## K2PrBr5 (space group Pnma)
r2SCAN+rVV10 results
rms displacement at 298 K (Br, a): 0.154 Å
rms displacement at 298 K (Br, b): 0.140 Å
rms displacement at 298 K (Br, c): 0.139 Å